First-principles data

compound & symmetry & system & method & remark & result \\
\hline
Ga$_{3}$Al$_{2}$Sb$_{5}$ & C2 & (1 0 0)-oriented surface, 9.7 Å film & PBEsol & - & EA 4.18 eV \\
MgCd$_{2}$ZnO$_{4}$ & Cm & - & rMS-RPBEl & - & calculated max. energy gap near E$_{F}$ 0.726 eV; calculated electronic gap between occupied and empty levels 0.726 eV \\
AgCuF$_{3}$ & Pnma & (0 0 1)-oriented surface, 11.0 Å film & AM05 & doubtful & vacuum work function 6.26 eV \\
InS & Pnnm & $\mathrm{I_{S}}$ defect, 1 in 16 & r²SCAN & - & substitution energy E$_{sub}$ 1.42 eV \\